* phosphosilicate glass with one P to eight Si (modelled as Si32P4O74), reaction P-O + HCl → P-Cl + H-O of one molecule with one P-O bond, at one 1.57 Å bond picked as typical, with the attacked P bonded to 4 O, and the leaving O to 1 P and 1 Si at an angle of 134° to the bond: PBE0-D3(BJ) on r²SCAN+rVV10 geometries (remark: the glass is a bond-switching model) calculated supercell bandgap at the Γ point prior to insertion of the molecule 7.79 eV, calculated Γ-point band gap of the supercell in the pre-reaction complex 7.80 eV, calculated zone-center band gap of the transition-state supercell 5.90 eV, calculated zone-centre energy gap of the cell at the product geometry 7.91 eV
* one adsorbed Cu atom on a (110)-oriented W substrate compressed by 1.5% along both in-plane directions: r²SCAN+rVV10 d_TS(ad–W), shortest, lowest-barrier hop 2.48 angstrom, h_TS of the easiest hop (zero at the clean surface's outermost atom) 2.06 angstrom, net atomic charge from Bader analysis at the saddle of the easiest hop -0.15 e, abs(m_s) of the adatom from Hirshfeld partitioning, saddle point of the lowest-barrier hop 0.00 μ_B
* the reaction TiBr2* → TiBr* + Br* on Si-terminated TiSi(210) (axes b < c < a): harmonic transition-state theory on optB88-vdW//rev-vdW-DF2 (remark: the same calculation in rev-vdW-DF2 missed its lab check on barriers; the saddle has no imaginary mode on a rigid slab) 200 °C forward rate constant, log10(k/s⁻¹) 2.7, 300 °C forward rate constant, log10(k/s⁻¹) 4.5, 400 °C forward rate constant, log10(k/s⁻¹) 5.7, common logarithm of the rate constant of the back reaction in s⁻¹ per site, at 300 °C and unit coverages 12.9
* gas-phase reaction HfCp2Cl2 + SiF(OH)(OSiH3)2 → Hf(OSiF(OSiH3)2)Cp2Cl + HCl, second reactant: a molecular model of a silanol beside a fluoride; surface modeled: silica: ωB97M-V//ωB97X-D3(BJ) (remark: not checked against measurements) ΔH‡ (298 K, singlet path, vs. separated reactants) -6.0 kJ mol⁻¹
* the reaction Ru(Cp)* → Ru(cyclo[CCHCHCHCH])* + H* on Ru/Si-terminated CsCl-type RuSi(110): optB88-vdW//rev-vdW-DF2 (remark: this method puts whole depositions too far uphill) reaction energy E_rxn, non-interacting separate adsorbates 0.79 eV
* gas-phase addition of N2H4 to Ta((CH3)3CN)(N(CH3)2)3 to give Ta((CH3)3CNH)(N(CH3)2)3(NH2NH) (with N2H4 as the second reactant): PW6B95-D3(BJ)//ωB97X-D3(BJ) (remark: not checked against measurements) molar reaction enthalpy Δ_rH at T = 298 K -60.1 kJ mol⁻¹
* MoO2Cl2/m-HfO2(001) (clean surface), coverage 0.95 per nm², reacted: split into MoO2Cl (on Hf and O) and Cl (on Hf), 1 Mo-Cl bond opened: ωB97M-V//r²SCAN+rVV10 (remark: not checked against measurements; the surface is metastable, as it has a lower form; other products may be lower) reactive adsorption energy from the gas (negative if exothermic) -4.51 eV
* amorphous phase of In-Ga-Zn-O with 1:3:6 cation stoichiometry, O atom (bonded to 1 Ga and 3 Zn; 3.94 Å from the defect) at interstitial H (charge -1; as a hydroxyl; nearest metals Zn at 2.4 Å, Zn at 2.5 Å, Zn at 2.6 Å, Ga at 2.6 Å and Zn at 3.0 Å): r2SCAN meta-GGA (remark: not checked against measurements; a learned potential made the glass; metals trap two of the electrons, and in HSE06 such forms are almost never as stable as charge +1; includes a lasting rearrangement of the glass; without the cell's charged background, about 0.2 eV higher per unit of positive charge; with the core hole its sign may differ) initial-state oxygen 1s core-electron binding energy minus its mean value in the film without defects 0.27 eV, initial-state O 1s core-level binding energy shift relative to the same atom in the defect-free structure -0.12 eV
* ZnMe2 adsorbed on bare Ir(111), coverage 0.98 per nm², reacted: split into ZnCH3 (on Ir) and CH3 (on Ir), 1 Zn-C bond opened: r²SCAN+rVV10 net Bader charge on the adsorbate's original atoms 0.24 e, Δφ upon adsorption -0.28 eV
* amorphous phase of In-Ga-Zn-O with 10:1:1 cation stoichiometry, O atom (of a hydroxyl; neighbours In at 2.11 Å (which has 6 O), In at 2.13 Å (6 O); H at 0.973 Å; 0.97 Å from the defect) at interstitial H (charge +1; as a hydroxyl; nearest metals In at 2.6 Å, In at 2.6 Å, Ga at 2.7 Å, In at 3.1 Å and Zn at 3.2 Å): LAK on r²SCAN geometries (remark: such values missed their lab check; a learned potential made the glass) ¹⁷O NMR quadrupolar coupling parameter C_Q -6.99 MHz, asymmetry η_Q of the quadrupole coupling tensor 0.52
* clean RuAl(110) slab, C atom (in C6H18N3Sn; bonded to 3 H and N; C-N 1.44 Å; one of 5 alike) of reacted Sn(NMe2)4 (split into C6H18N3Sn (on Al and Ru) and C2H6N (on Al and Ru)), coverage 1.00 per nm²: RPBE ΔSCF on r²SCAN+rVV10 geometries (remark: not checked against measurements; other products may be lower) C 1s binding energy shift with respect to C bound to 3 H and one N in gas-phase TDMASn after adding the work function of the adsorbate-free surface -1.24 eV
* wurtzite ZnO with Mg on 33.3% of the cation sites, (0001) film at -2% biaxial strain, one quasi-random Zn32Mg16O48 cell: r²SCAN+rVV10 average Z*_Born(Zn) for directions perpendicular to c 1.99 e, mean Z*_zz of Zn (z ∥ c) 2.08 e, average Z*_Born(Mg) for directions perpendicular to c 1.89 e, mean Z*_zz of Mg (z ∥ c) 1.95 e, average Z*_Born(O) for directions perpendicular to c -1.95 e, mean Z*_zz of O (z ∥ c) -2.03 e
* 2-atom Mo nucleus on a Ta(110) substrate, lowest flat-lying form: r²SCAN+rVV10 shortest intracluster Mo–Mo distance 2.22 angstrom, nearest-neighbor distance to a surface Ta atom 2.56 angstrom, net Bader charge of the cluster -0.66 e, Hirshfeld net spin population N↑ − N↓ of the cluster 0.0 μ_B, E_adh (vs. isolated cluster at its as-adsorbed geometry, positive if bound) 7.87 eV
* Na–Sr pair (neutral atoms, isolated), lowest electronic state found, spin-unrestricted: scalar-relativistic r²SCAN N_α − N_β at R = 0.2 Å 1, N_α − N_β at R = 0.25 Å 1, N_α − N_β at R = 0.3 Å 1, N_α − N_β at R = 0.35 Å 1, N_α − N_β at R = 0.4 Å 1, N_α − N_β at R = 0.45 Å 1
* gaseous BClBr2, name: dibromochloroborane: binary-encounter-Bethe (BEB) theory on Hartree-Fock orbitals with an ωB97M-V threshold (remark: not checked against measurements) 12 eV total electron ionisation (EI) cross-section 0.199 Å², 15 eV total electron ionisation (EI) cross-section 1.74 Å², 20 eV total electron ionisation (EI) cross-section 4.81 Å², 30 eV total electron ionisation (EI) cross-section 8.73 Å², 50 eV total electron ionisation (EI) cross-section 11.7 Å², 70 eV total electron ionisation (EI) cross-section 12.0 Å²
* LaLuO3 (perovskite), stress-free, space group Pnma, pseudocubic axes a ≤ b ≤ c: DFT (PBEsol) cell parameter a 4.137 angstrom, b 4.137 angstrom, cell length c 4.141 angstrom, volume per f.u. 70.85 Å^3
* Cl atom loss from gaseous MnCl2 to form MnCl: r²SCAN-D4//ωB97X-D3(BJ) (remark: not checked against measurements) D_0 4.51 eV
* one Cu atom on free-standing monolayer 1H-MoSe2 with two neighbouring empty Se columns: RPBE on r²SCAN+rVV10 geometries (remark: the same calculation in r2SCAN+rVV10 missed its lab check) maximum binding energy over all sites, relative to the free atom (positive = bound) 2.40 eV, energy at the penetration transition state, referenced to the free atom -1.06 eV, energy of the lowest-energy site referenced to the adatom on the pristine sheet -1.72 eV, energy difference between the penetration transition state and an adatom on the pristine sheet, positive if the transition state is higher -0.39 eV
* aqueous cleavage of the Si-F bond of Si(SiH3)3-F (a cluster model of silicon after a halogen's etch) by water (helped by NH4⁺), 3 further explicit waters, etchant at 1 mol/L, direct path with no adduct: LC-ωPBE-D3(BJ)/SMD//B3LYP-D4 (remark: this method missed its lab check; the change with temperature is unreliable) lg(k/s⁻¹) per bond from Eyring theory at 80 °C and c(etchant) = 1 mol/L -0.1
* amorphous MoO3 with an OH density of 4.1 nm⁻², as a model of native Mo oxide, reaction O-H* + hexyne → O-(hexyne·H)* (hexyne = 3-hexyne), 1.46 nm² cell, gas at 10 Pa: transition-state theory on optB88-vdW//r²SCAN+rVV10 (remark: r2SCAN+rVV10 missed its lab check on sticking probabilities; one patch of a glass that a learned potential made) Arrhenius activation energy of the surface reaction starting from the adsorbed state at 250 °C 0.64 eV, common logarithm of the forward reaction rate coefficient (per second, from the adsorbed state) at 250 °C 5.8, log₁₀ of the forward reaction rate per surface site (s⁻¹) at 250 °C, back reaction ignored -0.9
* homonuclear pair of neutral calcium atoms in isolation, lowest electronic state found, relative to the separate atoms: scalar-relativistic r²SCAN (remark: not checked against measurements) interaction energy ΔE_int at 1.8 Å 6.209 eV, interaction energy ΔE_int at 2 Å 3.454 eV, interaction energy ΔE_int at 2.2 Å 2.091 eV, interaction energy ΔE_int at 2.4 Å 1.341 eV, interaction energy ΔE_int at 2.6 Å 0.909 eV, interaction energy ΔE_int at 2.8 Å 0.555 eV
* CeO2 (Fm-3m), fluorite-type structure, in tension along [110], other stresses relaxed: r2SCAN meta-GGA (remark: past the first instability in r2SCAN) ε_trans along [001] at ε_axial = +15% -1.3 %, ε_trans along [001] at ε_axial = +17.5% -1.4 %, ε_trans along [001] at ε_axial = +20% -1.4 %, ε_trans along [001] at ε_axial = +22.5% -1.5 %, ε_trans along [001] at ε_axial = +25% -1.4 %, ε_trans along [001] at ε_axial = +27.5% -1.3 %
* CuNbTe2 (P21/m, no. 11), r2SCAN structure, axes b < a < c: r2SCAN meta-GGA mean Fermi velocity v_F 3.45 ×10⁵ m/s
* the gas-phase reaction WO(OiPr)4 → W(O)H(OiPr)3 + Me2CO: r²SCAN-D4//PBE0-D3(BJ) (remark: not checked against measurements) one-step activation enthalpy at 298 K 168.8 kJ mol⁻¹